Calculated properties

Calculations on a Co substitutional on Al (Co_Al) in PtAl2 (Fm-3m) with optB86b-vdW on r²SCAN geometries (remark: not checked against measurements) yield a solution energy (against bulk Co and bulk Al) of 1.79 eV.
With DFT (r2SCAN), we obtain for an O atom (bonded to 3 In and 1 Ga; 2.43 Å from the defect) at an O vacancy (charge 0; the missing O was bonded to 2 In and 2 Ga; nearest metals Ga at 1.5 Å, Ga at 1.7 Å, In at 2.5 Å, In at 2.7 Å and In at 3.6 Å) in a-In-Ga-O (cation ratio In:Ga = 3:1) (remark: not checked against measurements; a learned potential made the glass; with the core hole its sign may differ) an initial-state O 1s binding-energy shift (relative to its element's mean in the defect-free film) of 0.20 eV and an initial-state O 1s binding-energy shift (relative to the same atom without the defect) of 0.20 eV.
Calculations on an ordered monolayer of the carboxylic acid C13H23F3O2 (R-COOH → RCOO* + ½ H2, R = 12,12,12-trifluorododecyl) on bare (110) surface of RuAl (2-molecule cell, 3.19 molecules/nm²) with r²SCAN+rVV10 on rev-vdW-DF2 geometries (remark: not checked against measurements; r2SCAN+rVV10's magnetism here may be an artefact) yield a reaction energy per molecule (from the uncoated surface and the gas, negative if favourable) of -2.32 eV and a work function of the uncoated surface of 4.81 eV.
With rev-vdW-DF2, we obtain for CH3NC(CH3)NCH2 on Ru(10-15) with 23.6 preadsorbed B atoms per nm² (1.35 nm² surface supercell) (remark: the surface itself rearranges; the search may have missed a lower arrangement of the layer) a shortest bond from adsorbate C to surface B of 1.61 Å, a shortest bond from adsorbate N to surface B of 1.51 Å, a longest C-N bond length within the adsorbate of 1.48 Å and a C-C bond length within the adsorbate of 1.49 Å.
Calculations on a Tc substitutional on Zr (Tc_Zr) in monoclinic ZrO2 (P2_1/c) (charge +1, spin 1, about C1 symmetry, nucleus: O with 1 Tc at 1.92 Å and 2 Zr at 2.16 to 2.23 Å, 1.92 Å from the atom with the most spin) with PBEsol on HSE06 geometries yield an isotropic ¹⁷O hyperfine coupling a of -3.10 MHz, an axial ¹⁷O hyperfine coupling b (A∥ = a + 2b) of -5.48 MHz, a quadrupole coupling eQVzz/h of ¹⁷O of -3.54 MHz and a net spin on the atom (in its Voronoi cell) of 0.096 electrons.
Calculations on monoclinic β-Ga2O3 (C2/m) with 4.17% of the Ga atoms replaced by Se (1.6×10²¹ cm⁻³) (periodic supercell, dopant charge state q = 0, site next to 4 O, undoped r2SCAN cell parameters, site point group m, SOC not included) with HSE06 on r²SCAN geometries (remark: not checked against measurements; another form is close in energy, and other methods may prefer it) yield a shift of the valence band edge on doping (aligned at the host's cores) of 0.008 eV, a spectral weight kept by the valence band edge of 90 %, a share of the valence band edge on Se of 0.2 %, a spin splitting of the valence band edge (minority minus majority) of 0.019 eV, a shift of the conduction band edge on doping (aligned at the host's cores) of 0.267 eV and a spectral weight kept by the conduction band edge of 85 %.
Calculations on gaseous Y(NH2) (name: amidoyttrium) with binary-encounter-Bethe (BEB) theory on G0W0 levels//ωB97X-D3(BJ) (remark: not checked against measurements) yield a total electron-impact ionization cross section at 50 eV of 9.86 Å², a total electron-impact ionization cross section at 70 eV of 9.55 Å², a total electron-impact ionization cross section at 100 eV of 8.75 Å², a total electron-impact ionization cross section at 200 eV of 6.49 Å², a total electron-impact ionization cross section at 500 eV of 3.66 Å² and a total electron-impact ionization cross section at 1000 eV of 2.18 Å².
With hybrid DFT (HSE06), we obtain for a Ga vacancy near the interface of SiO2 on the polar faces of GaN (3.9 Å into the GaN from interface 2, the N face, (000-1), of GaN against SiO2, at a site bonded to 4 N, Fermi level at the VBM of GaN, against α-Ga) (remark: one site in one model; a hybrid's energy for a metal is a doubtful reference; not checked against measurements) a formation energy (charge 0) of 7.76 eV, a formation energy (charge -1) of 9.07 eV and a formation energy (charge -2) of 10.84 eV.
Calculations on an In atom (with a share of the trapped electrons; neighbours O at 2.09, 2.10 and 2.11 Å; nearest metal In at 2.74 Å; 2.12 Å from the defect) at an O vacancy (charge 0; the missing O was bonded to 3 In and 1 Zn; nearest metals In at 1.8 Å, In at 2.1 Å, Zn at 2.4 Å, In at 2.4 Å and Ga at 2.9 Å) in amorphous multicomponent oxide with In, Ga and Zn cations in a mole ratio of 3:1:1 with LAK on r²SCAN geometries (remark: such values missed their lab check, which had only other elements; a learned potential made the glass) yield a quadrupole coupling C_Q of ¹¹⁵In of 254 MHz and a field-gradient asymmetry η of 0.25.
Calculations on a 2-atom Nb cluster on a free monolayer of MoS2, with one top S in 16 missing (lowest form found, unreacted with the surface) with rev-vdW-DF2 (remark: the same calculation in r2SCAN+rVV10 missed its lab check; rests on an intact structure that is metastable against reacting with the surface; the flat form isn't level) yield an energy per atom relative to the bulk metal of 1.74 eV.
With r²SCAN+rVV10, we obtain for a short-circuited VN(111)/Al0.86Sc0.14N(0001)/VN(111) capacitor with a wurtzite film and N-terminated electrodes (monodomain ordered-alloy ferroelectric (zigzag minority-cation chains) 8 cation layers thick, B1 VN constrained to its in-plane lattice, abrupt interfaces) (remark: not checked against measurements; an electrode reconstructed) an out-of-plane electric field in the film (negative if it opposes the polarization) of 1.0 MV/cm.
Calculations on Ge on Sb's site in Al2SbAs (P-4m2) (an ordered alloy, in the growth that favours it most, with chemical potentials relative to the elements of 0 eV for Ge and -0.48 eV for Sb) with r²SCAN+rVV10 with HSE06 band edges (remark: not checked against measurements) yield a formation energy with Fermi level at valence band top (charge -1) of 1.02 eV and a formation energy with Fermi level in mid gap of 0.35 eV.
With DFT (r2SCAN), we obtain for an O atom (bonded to 2 Ga and 1 Zn; 3.55 Å from the defect) at an O vacancy holding two H (charge +2; as one H on metal and a hydroxyl; the missing O was bonded to 3 Ga; nearest metals Ga at 1.9 Å, Ga at 2.0 Å, Ga at 2.1 Å, Zn at 3.0 Å and Ga at 3.1 Å) in a-Ga-Zn-O (cation ratio Ga:Zn = 5:1) (remark: such values missed their lab check; a learned potential made the glass; the sign means little, as η is near 1) a quadrupole coupling C_Q of ¹⁷O of 4.55 MHz and a field-gradient asymmetry η of 0.96.
With PBE0-D3(BJ)//ωB97X-D3(BJ), we obtain for the gas-phase ion-pair formation e⁻ + SnF(hmds) → Sn(hmds)⁺ + F⁻ + e⁻ (hmds: bis(trimethylsilyl)amido) (remark: not checked against measurements) a thermochemical threshold energy at 0 K of 7.59 eV.
With DFT (r2SCAN), we obtain for an O atom (bonded to 3 In at 2.08 to 2.14 Å) in amorphous multicomponent oxide with In, Ga and Zn cations in a mole ratio of 4:1:1 (melt-quench model no. 5, without defects) (remark: such values missed their lab check; a learned potential made the glass) a quadrupole coupling C_Q of ¹⁷O of 4.16 MHz and a field-gradient asymmetry η of 0.26.
With a mean-field microkinetic model on optB88-vdW//rev-vdW-DF2 (worse than guessing on published processes), we obtain for thermal ALD of Ir on Ir(111) from Ir(CH2CHCH2)(CO)3, then H2O2 (doses: 10 Pa for 2 s then 100 Pa for 10 s, with 5 s purges) (remark: this model missed its lab check; the model has no sink for the precursor's carbon, so any that stays limits growth; no sign that the precursor is stable; near this end, growth that counts as self-limited may still rise with the dose) a highest temperature of the ALD window (scanned from 50 to 400 °C) of 275 °C.